{"compound": "amorphous InGaZnO4 of low density (5.53 g/cm³)", "system": "Zn atom (bonded to 4 O at 1.87 to 2.10 Å), defect-free, quenched sample 1", "method": "HSE06 on r2SCAN geometries", "remark": "such values missed their lab check; a learned potential made the glass; the sign means little, as η is near 1", "C_Q(⁶⁷Zn) [MHz]": 27.1}